DFT results

[GGA-PBEsol] Ce2U2B3C5 (Pmm2, orthorhombic) (remark: doubtful: the cell and its end members may not have kept one structure): energy of mixing from U4B3C5 and Ce4B3C5 in the Pmm2 structure = 4.534 meV/atom